compound & space group & system & theory & remark & result & observed \\
\hline
Ni3Fe & P4/mmm & - & BEEF-vdW & - & density of states within about 0.2 eV of the Fermi level 1.149 states/eV per atom; mean Fermi velocity 2.780 10⁵ m/s; spin polarisation near the Fermi level -70.60 %; largest spin moment on one atom 2.625 μB & Ni3Fe (Cu3Au type (L1_2), Pm-3m): ordered moment 2.97 μB (for Fe, 298 K, neutron diffraction and magnetization) \\
Ti$_2$MoNi & P4/mmm & (110) slab, 4.4 Å film & PBEsol & - & density of states within about 0.2 eV of the Fermi level 1.253 states/eV per atom & - \\
Ca$_2$AlSi & Amm2 & (010) slab, 11.1 Å film & PBEsol & - & density of states within about 0.2 eV of the Fermi level 0.492 states/eV per atom & - \\
Hf$_5$RuRh$_4$ & P4/mmm & (110) slab, 9.3 Å film & PBEsol & - & density of states within about 0.2 eV of the Fermi level 0.589 states/eV per atom & - \\
Ag$_2$CuSbSe$_4$ & I-42m & (100) slab, 5.7 Å film & BEEF-vdW & - & density of states within about 0.2 eV of the Fermi level 0.503 states/eV per atom & - \\
Ni$_2$Zn$_2$Ge & - & thin (10-10)-oriented layer, about 14 Å thick (on the ordered crystal's own axes) & HSE06 & - & density of states within about 0.2 eV of the Fermi level 0.322 states/eV per atom & - \\
Ta2WMoC4 & P3m1 & (11-20) surface, 7.4 Å film & PBEsol & - & density of states within about 0.2 eV of the Fermi level 0.557 states/eV per atom & - \\
PtPd$_5$Cu$_6$ & Cmmm & (010) slab, 18.9 Å film & HSE06 & doubtful & density of states within about 0.2 eV of the Fermi level 0.323 states/eV per atom & - \\
Hf5C4N & I4/m & (110) surface, 10.3 Å film & N12 & - & density of states within about 0.2 eV of the Fermi level 0.157 states/eV per atom & - \\
Mg2Rh & Cmcm & (010) surface, 13.6 Å film & r2SCAN & - & density of states within about 0.2 eV of the Fermi level 0.296 states/eV per atom & - \\
Co$_2$PtNi$_2$Al$_5$ & P4/mmm & - & HSE06 & - & density of states within about 0.2 eV of the Fermi level 0.240 states/eV per atom & - \\
HfPd$_4$Au$_4$ & I4/mmm & - & PBEsol & - & density of states within about 0.2 eV of the Fermi level 0.245 states/eV per atom & - \\